DFT results

Task: estimate the DFT (r2SCAN) result for Mg3Zn4Ga4 (Immm).
Answer: formation energy -0.08 eV per atom

Q: What does DFT (r2SCAN) give for PtCu$_{2}$Zn (P4/mmm, tetragonal)?
A: The formation energy is -0.33 eV per atom.

Task: estimate the DFT (r2SCAN) result for Pd$_{8}$Sb$_{2}$As (C2/m, monoclinic).
Answer: formation energy -0.40 eV per atom

Q: What does DFT (r2SCAN) give for Cs3KF4 (Cmmm)?
A: The formation energy is -2.85 eV per atom.

Task: estimate the DFT (r2SCAN) result for La$_{2}$Pt$_{3}$AuZn$_{4}$ (P-4m2, tetragonal).
Answer: formation energy -0.80 eV per atom

Q: What does DFT (r2SCAN) give for norbergite (Mg$_{3}$SiO$_{4}$F$_{2}$)?
A: The formation energy is -3.32 eV per atom.

Task: estimate the r2SCAN+rVV10 result for La$_{5}$IrSe$_{4}$ (I4/mmm, tetragonal).
Answer: formation energy -1.96 eV per atom

Q: What does r2SCAN+rVV10 give for Tl3Y3UTe8 (R-3m)?
A: The formation energy is -1.17 eV per atom.